With r2SCAN+U, we obtain for Ba$_3$CrO$_9$Pu$_2$ (P3m1) a magnetic polarization J of 0.20 T.